bare monoclinic HfO2(001), O atom (in C4H10AlO; bonded to C and Al, and to Hf of the surface) of reacted AlMe2(OiPr) (split into C4H10AlO (on Hf and O) and CH3 (on Hf)), coverage 0.95 per nm² by r2SCAN on r2SCAN+rVV10 geometries (remark: the surface is metastable, as it has a lower form; other products may be lower) → Bader charge on O in the ground state -1.35 e, net Bader charge of the core-ionized oxygen atom, core-hole charge included -0.80 e, gain in QTAIM electron population of the adsorbate due to the core hole (exaggerates the charge transfer) 0.18
α-quartz SiO₂(101̄0) carrying 7.6 nm⁻² of vicinal silanols, surface O atom (bonded to H and Si, and to Al of the adsorbate; donating an H bond to O; level with the adsorbate-free surface's top heavy atom) beside intact adsorbed AlMe2Cl, coverage 0.76 per nm² by r2SCAN on r2SCAN+rVV10 geometries → Bader charge on O in the ground state -1.58 e, net Bader charge of the core-ionized oxygen atom, core-hole charge included -0.93 e
hexagonal La2O3 (P-3m1), Al on La's site next to Zr on La's site, charge +1 by r²SCAN → Bader charge of one O atom 3.8 Å from the defect center -1.40 e, Bader charge of one La atom 4.2 Å from the defect center 2.09 e, mean Bader charge on 2 O atoms at 4.4 Å from the defect centre -1.38 e, Bader charge of one La atom 4.9 Å from the defect center 2.09 e, Bader charge of one O atom 5.3 Å from the defect center -1.40 e
hydroxylated monoclinic ZrO2(001), with 7.5 bridging OH per nm², surface O atom (bonded to H and 2 Zr; accepting an H bond from O, donating an H bond to O; 0.2 Å below the adsorbate-free surface's top heavy atom) beside reacted acetylacetone (enol) (split into C5H7O2 (on Zr) and H (on O)), coverage 0.93 per nm² by r2SCAN on r2SCAN+rVV10 geometries (remark: other products may be lower) → Bader charge on O in the ground state -1.37 e, net Bader charge of the core-ionized oxygen atom, core-hole charge included -0.86 e